- CuGaSe₂(110)/ZnSiAs₂(110): r2SCAN+rVV10 (remark: not checked against measurements) E_v(CuGaSe₂) - E_v(ZnSiAs₂) 0.09 eV, E_c(CuGaSe₂) - E_c(ZnSiAs₂) -0.67 eV
- P-31m BaSb2O6(10-12) on Fddd Sc2S3(001): r2SCAN+rVV10 with HSE06 band edges E_v(BaSb₂O₆) - E_v(Sc₂S₃) -2.36 eV, E_c(BaSb₂O₆) - E_c(Sc₂S₃) 0.58 eV
- tetragonal GeO₂(100)/Te(101̄0): r2SCAN+rVV10 with HSE06 band edges E_v(GeO₂) - E_v(Te) -3.75 eV, E_c(GeO₂) - E_c(Te) -0.41 eV
- MgSiAs₂(101)/AgAlS₂(101), fit 3: r2SCAN+rVV10 (remark: this method missed its lab check) E_v(MgSiAs₂) - E_v(AgAlS₂) 0.30 eV, E_c(MgSiAs₂) - E_c(AgAlS₂) -0.78 eV